Calculated properties

## Gd2O2(CN2) (space group P-3m1)
r2SCAN results
computed smallest direct band-gap energy Eg,dir: 4.18 eV

## B-Nb2O5 (space group C2/c)
r2SCAN results
stiffness coefficient c11: 300 GPa
stiffness coefficient c12: 97.5 GPa
stiffness coefficient c13: 81.7 GPa
stiffness coefficient c22: 208 GPa
stiffness coefficient c23: 78.6 GPa
stiffness coefficient c33: 174 GPa

## Cu2NiSi (space group I-4m2)
r2SCAN results
average Cu Bader charge: 0.00 e
average Ni Bader charge: -0.18 e
average Si Bader charge: 0.17 e

## HfZr2In3 (space group Cmmm)
r2SCAN results
computed Eg^SOC: 0.00 eV

## C10H20O2 (space group P21)
r²SCAN+rVV10 results
average volume per atom: 7.7 Å3/atom

## ZrNb2Ga (space group Cmcm)
r2SCAN results
absorption cross section per particle volume (C_abs/V) for a small sphere immersed in water, 400 to 700 nm: 15 μm²/μm³
absorption cross section per particle volume (C_abs/V) for a small sphere immersed in water, 700 to 1350 nm: 4.5 μm²/μm³

## Ni3FeSe4 (space group P-43m)
r2SCAN results
CIELAB lightness L*: 68
colour parameter a*: 8
colour coordinate b*: 5
CIELAB chroma C*: 9

## Sc2Co2Zn15 (space group R-3m)
r2SCAN results
formation enthalpy: -0.16 eV atom⁻¹

## PBr5 (space group Pbcm)
HSE06 results
computed band gap: 2.78 eV

## YIr2Ge2 (space group I4/mmm)
r2SCAN results
electron occupation of the 4p subshell per germanium atom: 2.9
DOS-weighted average of E − EF over occupied Ge 4p states: -4.68 eV

## SrLaI4 (space group C2/c)
r²SCAN+rVV10 results
absorption cross section per particle volume (C_abs/V) for a small sphere immersed in water, 400 to 700 nm: 4.7 μm²/μm³
absorption cross section per particle volume (C_abs/V) for a small sphere immersed in water, 700 to 1350 nm: 5.5 μm²/μm³

## rock-salt HoSe
r2SCAN results
ε2^inter(0.5 eV): 4.7
ε2^inter(0.75 eV): 2.4
ε2^inter(1 eV): 2.2
ε2^inter(1.25 eV): 2.0
ε2^inter(1.5 eV): 1.8
ε2^inter(2 eV): 1.5

## MgPtAl5 (space group P4/mmm)
r2SCAN results
worst-axis ρ0λ: 14.0 ×10⁻¹⁶ Ω m²

## Ca2Au3Zn (space group Pmm2)
r2SCAN results
principal EFG component Vzz at the Zn site: 8.93 ×10²¹ V/m²
EFG asymmetry parameter η at the Zn site: 0.08
Zn NQCC (absolute value): 26.4 MHz
max. NQR freq. (Zn): 7.89 MHz

## Ca4Au3Sn (space group Pmm2)
r2SCAN results
electron occupation of the 5d subshell per gold atom: 9.8
DOS-weighted average of E − EF over occupied Au 5d states: -4.67 eV
electron occupation of the 5s subshell per tin atom: 1.7
DOS-weighted average of E − EF over occupied Sn 5s states: -7.19 eV
electron occupation of the 5p subshell per tin atom: 3.9
DOS-weighted average of E − EF over occupied Sn 5p states: -1.80 eV

## TiFe2Ir (space group F-43m)
r2SCAN results
DOS at EF with SOC: 0.37 per eV per atom
atomization energy per atom with SOC: 5.49 eV atom⁻¹

## Y2ZnIn (space group P4/mmm)
r2SCAN results
ε2^inter(0.5 eV): 7.4
ε2^inter(0.75 eV): 4.4
ε2^inter(1 eV): 16
ε2^inter(1.25 eV): 31
ε2^inter(1.5 eV): 30
ε2^inter(2 eV): 23

## Sc2MnB6 (space group Pbam)
r2SCAN results
closest B–B contact distance: 1.70 angstrom
dNN(Mn–B): 2.21 angstrom
dNN(Sc–B): 2.43 angstrom

## BaSiAs2 (space group I-42d)
r²SCAN+rVV10 results
mean Bader basin volume V_Bader of Ba: 27.8 Å3
mean Bader basin volume V_Bader of Si: 14.3 Å3
mean Bader basin volume V_Bader of As: 32.4 Å3

## SrGeS2 (space group C2/m)
r²SCAN+rVV10 results
effective mass of electrons along the crystallographic b axis: 0.087 m_0
effective electron mass at 19° to the [101] direction: 0.42 m_0
effective electron mass at 14° to the [10−1] direction: 1.9 m_0

## Y4PtAg3 (space group Pmm2)
r2SCAN results
worst-axis ρ0λ: 29.3 ×10⁻¹⁶ Ω m²

## U3Cu4Ge4 (space group Immm)
r2SCAN results
mean Bader basin volume V_Bader of U: 21.4 Å3
mean Bader basin volume V_Bader of Cu: 13.9 Å3
mean Bader basin volume V_Bader of Ge: 19.8 Å3

## Tl2PbTe2 (space group R-3m)
r²SCAN+rVV10 results
electron occupation of the 5s subshell per tellurium atom: 1.7
mean energy of the filled tellurium 5s states measured from the valence band edge: -11.07 eV
electron occupation of the 5p subshell per tellurium atom: 4.4
mean energy of the filled tellurium 5p states measured from the valence band edge: -2.36 eV

## Li2MnFe(BO3)2 (space group Cc)
r²SCAN+U results
mean Bader basin volume V_Bader of Li: 3.0 Å3
mean Bader basin volume V_Bader of Mn: 10.8 Å3
mean Bader basin volume V_Bader of Fe: 10.7 Å3
mean Bader basin volume V_Bader of B: 1.5 Å3
mean Bader basin volume V_Bader of O: 14.7 Å3

## Heusler Cu2HfAl
r2SCAN results
CIELAB lightness L*: 75
colour parameter a*: 2
colour coordinate b*: 15
CIELAB chroma C*: 15

## Bi2(SeO3)2(SeO4) (space group C2/c)
r2SCAN results
average Bi Bader charge: 2.11 e
average Se Bader charge: 2.40 e
average O Bader charge: -1.14 e

## K2AuP (space group Cmcm)
r²SCAN+rVV10 results
shear elastic modulus: 13.1 GPa
E-modulus: 34.0 GPa
Poisson's ratio (μ): 0.30
crystal density: 4.67 g cm⁻³
incompressibility K: 26.5 GPa
elastic anisotropy index Aᵁ: 1.7

## HfNbIr2 (space group P4/mmm)
r2SCAN results
CIELAB lightness L*: 77
colour parameter a*: -2
colour coordinate b*: -4
CIELAB chroma C*: 5

## CuIn2 (space group Fddd)
r2SCAN results
principal EFG component Vzz at the Cu site: 0.93 ×10²¹ V/m²
EFG asymmetry parameter η at the Cu site: 0.48
Cu NQCC (absolute value): 4.97 MHz
max. NQR freq. (Cu): 2.58 MHz

## C10H8CdCl2I2N2 (space group P2_1/c)
r²SCAN+rVV10 results
principal EFG component Vzz at the N site: -7.18 ×10²¹ V/m²
EFG asymmetry parameter η at the N site: 0.24
N NQCC (absolute value): 3.55 MHz
max. NQR freq. (N): 2.87 MHz
principal EFG component Vzz at the Cd site: 3.97 ×10²¹ V/m²
EFG asymmetry parameter η at the Cd site: 0.77

## ordered Cu2Hg0.6Zn0.4SnS4 (space group C2)
r2SCAN results
electron occupation of the 5s subshell per tin atom: 1.2
mean energy of the filled tin 5s states measured from the valence band edge: -9.15 eV
electron occupation of the 5p subshell per tin atom: 2.0
electron occupation of the 3p subshell per sulfur atom: 4.8
mean energy of the filled sulfur 3p states measured from the valence band edge: -4.10 eV

## V-phase Sc2AlSi2
r2SCAN results
stiffness coefficient c11: 194 GPa
stiffness coefficient c12: 72.9 GPa
stiffness coefficient c13: 62.7 GPa
stiffness coefficient c33: 185 GPa
stiffness coefficient c44: 103 GPa
stiffness coefficient c66: 82.2 GPa